GdSc5TeO12 (P1) by HSE06 -> average electron effective mass 1.19 m0
LiNaNb2O6 (Pmm2) by r2SCAN -> calculated minimum direct band gap 2.472 eV
Ta5Pt (C2/m), +1.5% biaxial strain in the (100) plane by N12 -> atomic volume 17.4 Å^3/atom
Pb2CdI6 (P-31m), (0001) in-plane biaxial strain of -2.25% by HSE06+D3 -> a 7.652 Å, c-axis lattice parameter 7.295 Å, crystal density 5.783 g/cm³, average distance from each atom to its closest neighbor 3.060 Å, smallest first-neighbour distance of lead 3.210 Å, maximum first-shell Pb–neighbour separation r_max 3.210 Å
SnVSe2Te2 (P3m1) by LAK (remark: doubtful: it includes the strain energy of another functional's geometry) -> enthalpy of formation -0.15 eV per atom
CdHg3S2Te2 (Amm2) by PBEsol (remark: without LO-TO splitting) -> ω_max(Γ) 246 cm⁻¹
CdZnS2 (P3m1) by GW (G0W0@HSE06) -> calculated minimum direct band gap 2.925 eV
Mg2Cd3S5 (R-3m) by DD-PBE0 -> calculated band gap Eg 2.09 eV